Compound & Symmetry & System & Method & Remark & Result \\
\hline
NaMgIrH$_{6}$ & F-43m, no. 216 & point defect $\mathrm{Sn_{Ir}}$, substituted fraction x = 1/4 & PBEsol & - & energy of substitution 6.29 eV \\
SrCoSeO6 & P312 & (11-20) surface, 9.7 Å film & r²SCAN & - & net spin moment 0.22 μB/atom \\
TiFe2Si & Fm-3m & - & SevenNet-l3i5 (machine-learned potential) & - & bulk modulus B$_{0}$ 247 GPa \\
SnSi5C4Ge2 & Pm & - & r2SCAN+SOC & - & near-Fermi-level density of states (DOS, window half-width ≈ 0.4 eV) 0.150 states/eV per atom \\
CsGdS$_{2}$ & R-3m, no. 166 & neutral point defect $\mathrm{V_{Gd}}$, 28 atoms per supercell & HSE06 & - & computed largest energy gap near the Fermi level 2.581 eV; computed gap between the highest occupied and lowest unoccupied levels 0.098 eV; cell spin magnetic moment 39 Bohr magnetons; maximum atom-resolved spin moment 7.016 Bohr magnetons \\
Bi2Te3-type indium(III) telluride & - & point defect $\mathrm{Ca_{In}}$, substituted fraction x = 1/14 & r²SCAN & doubtful: it includes the strain energy of another functional's geometry & energy of substitution -2.34 eV \\
rock-salt SrO & Fm-3m & Br substituting for O, 1 in 16 & optPBE-vdW & doubtful: the moment doesn't fit the electron count, so bands are partly filled on this k-mesh & cell spin magnetic moment 0.776 Bohr magnetons; maximum atom-resolved spin moment 0.021 Bohr magnetons \\
Rb5KMo2Se8 & P-42m & - & r²SCAN & - & average volume per atom 35.0 Å³/atom \\
(001) Ir$_{4}$Rh$_{3}$ surface & I4/mmm, no. 139 & thickness t = 13.3 Å & LDA & - & near-Fermi-level density of states (DOS, window half-width ≈ 0.2 eV) 1.093 states/eV per atom \\
MgNi$_{4}$P$_{2}$ & R-3m, no. 166 & - & PBEsol & - & bulk modulus B$_{0}$ 129 GPa \\
LiCaAs & P4/nmm, no. 129 & neutral point defect $\mathrm{As_{Li}}$, 24-atom host supercell, chemical potentials taken from the elemental phases & PET-OMat-S (machine-learned potential) & - & defect formation energy 2.48 eV \\
Sc2VO5 & I-4 & - & HSE06 & - & computed gap between the highest occupied and lowest unoccupied levels 0.484 eV; maximum atom-resolved spin moment 1.018 Bohr magnetons \\
Sr4PtAg & P4/mmm & neutral Sr vacancy, 24-atom cell, from the pure elements & SG4 & doubtful: it includes the strain energy of another functional's geometry & defect formation energy 0.92 eV \\
(110) MnAu$_{2}$Ga surface & Fm-3m, no. 225 & thickness t = 6.7 Å & PET-OMat-S (machine-learned potential) & - & surface energy 0.74 J/m² \\
B2 VRu & - & point defect $\mathrm{Ge_{V}}$, with 25% germanium & LDA & - & near-Fermi-level density of states (DOS, window half-width ≈ 0.4 eV) 1.338 states/eV per atom; cell spin magnetic moment 0.001 Bohr magnetons; maximum atom-resolved spin moment 0.000 Bohr magnetons \\
CuHfNS & R-3m & I substituting for S, 1 in 8 & r2SCAN+rVV10 & - & energy of substitution 2.25 eV \\